Compound & Space group & Case & Theory & Result \\
\hline
Hf3ZrO8 & P-42m & - & r2SCAN & volume 11 Å³/atom \\
GaAl7P2As6 & Pm, No. 6 & under biaxial strain of -1% in the (100) plane & LDA & hole mass (harmonic mean over directions) 0.255 m_e \\